DFT results

crystal & space group & system & method & remark & result \\
\hline
Ba6PtAg & Amm2 & constrained to the Ca6PtAg lattice & r2SCAN meta-GGA & without LO-TO splitting & highest phonon wavenumber at q = 0 (without LO–TO splitting) 116 cm^-1 \\
HfZr3Ag2 & P4mm & - & GGA-PBEsol & - & DOS within ~0.2 eV of E_F 0.613 states/eV per atom; G_Hill 44.79 GPa; isotropic Young's modulus in the Voigt–Reuss–Hill (VRH) scheme 119.0 GPa; single-crystal elastic constant C11 175.1 GPa; single-crystal elastic constant C12 60.80 GPa; single-crystal elastic constant C13 106.2 GPa \\